First-principles data

* AlGaGe2S6 in P312: HSE06+D3 crystal density 3.487 g/cc, nearest-neighbor distance averaged over all atoms 2.269 Å, a 6.024 Å, cell length c 6.581 Å, mean interatomic distance between aluminum and its 6 nearest neighbouring atoms 2.455 Å, mean interatomic distance between gallium and its 6 nearest neighbouring atoms 2.497 Å